[DFT-r2SCAN] diamond cubic Si, N–O complex (N_i–O_i), charge +1, Cs symmetry, local vibrational mode: the 6th highest of 6: angle of the motion from a ⟨111⟩ direction (for the defect's O) = 13 degrees